Computed values

Task: estimate the r2SCAN with the gap of HSE06, with independent particles result for NiInF6 [#2].
Answer: k_film(193 nm) 0.25 and film refractive index at 193 nm 1.76

Task: estimate the r2SCAN, with independent particles result for DyPt4In4 [P63/mmc].
Answer: k_film(193 nm) 1.85, film refractive index at 193 nm 1.59 and layer thickness d (OD = 3, λ = 193 nm) 58 nm

Q: What does r2SCAN, with independent particles give for AuGe4 [Ccce]?
A: The k_film(193 nm) is 2.24 and the film refractive index at 193 nm is 0.89.

Q: What does r2SCAN+rVV10, with independent particles give for Mg7Sn4 [Immm]?
A: The k_film(193 nm) is 1.89 and the film refractive index at 193 nm is 0.36.

Q: What does r2SCAN+rVV10, with independent particles give for Y3CBi [#65]?
A: The k_film(193 nm) is 1.84 and the film refractive index at 193 nm is 1.25.

Task: estimate the r2SCAN with the gap of HSE06, with independent particles result for Mn2GeS4 [Pnma].
Answer: k_film(193 nm) 1.50 and film refractive index at 193 nm 2.64

Q: What does r2SCAN, with independent particles give for V4Zn5 [#139]?
A: The k_film(193 nm) is 2.62 and the film refractive index at 193 nm is 1.25.

Q: What does r2SCAN+rVV10, with independent particles give for SrMg4Sn2 [#136]?
A: The k_film(193 nm) is 1.81 and the film refractive index at 193 nm is 0.53.

Task: estimate the r2SCAN+rVV10, with independent particles result for Sr3Bi2O [#63].
Answer: k_film(193 nm) 1.59 and film refractive index at 193 nm 1.17

Q: What does r2SCAN, with independent particles give for Sc12MgCo5 [#71]?
A: The k_film(193 nm) is 1.72, the film refractive index at 193 nm is 1.15 and the layer thickness d (OD = 3, λ = 193 nm) is 65 nm.

Q: What does r2SCAN, with independent particles give for ErZrMn4Si4 [#123]?
A: The k_film(193 nm) is 2.09 and the film refractive index at 193 nm is 2.19.

Task: estimate the r2SCAN, with independent particles result for Fe6CoGe [#166].
Answer: k_film(193 nm) 1.65 and film refractive index at 193 nm 1.61